formula & space group & theory & lightness in the CIE L*a*b* color space & a* value & CIE b* & C*ab \\
\hline
orthorhombic YNi₅Zn₇ & Imm2 & DFT-r2SCAN & 81 & 2 & 3 & 3 \\
tetragonal AgAu₁₅In₄ & P4/mmm & DFT-r2SCAN & 87 & 4 & 9 & 10 \\
tetragonal ZrTaSi₂As₂ & P4mm & DFT-r2SCAN & 74 & 0.00 & -5 & 5 \\
hexagonal Ti₅Sn₃ & P6₃/mcm & DFT-r2SCAN & 76 & 0.00 & 10 & 10 \\
tetragonal LaNiPO & P4/nmm & DFT-r2SCAN & 59 & 3 & -2 & 4 \\
orthorhombic vanadium metal & Fddd & DFT-r2SCAN & 81 & 1 & 0.00 & 1 \\
orthorhombic NbCuSn & Pnma & DFT-r2SCAN & 76 & 0.00 & 3 & 3 \\
monoclinic Y₃PtSi₃ & C2/m & DFT-r2SCAN & 71 & 0.00 & -1 & 1 \\
orthorhombic CaNiPd & Imma & DFT-r2SCAN & 79 & 2 & 4 & 4 \\
trigonal Sr₂RuGa₆ & P3̄m1 & DFT-r2SCAN & 83 & 2 & 4 & 4 \\
tetragonal Co₄ZnAl₅ & P4/mmm & DFT-r2SCAN & 78 & -5 & 6 & 8 \\
orthorhombic Cu₃AuIn & Imma & DFT-r2SCAN & 85 & 0.00 & 9 & 9 \\